amorphous SiO2 surface with an OH density of 4.1 nm⁻², reaction O-H* + O-NbF4* → (O)2NbF3* + HF (later ligand exchange; following O-H* + NbF5 → O-NbF4* + HF; the grafted Nb is bonded to one O and one OH of the surface), slab model with a 1.45 nm² lateral cell
functional: RPBE//r2SCAN+rVV10
remark: r2SCAN+rVV10 missed its lab check on barriers; a lower path may exist; one patch of a glass that a learned potential made; the saddle may be that of another motion
activation energy: 1.03 eV
reverse activation energy from the adsorbed products: 0.04 eV
max(Ej − Ei) over all states i and later states j of the reaction path, including the desorbed state: 1.03 eV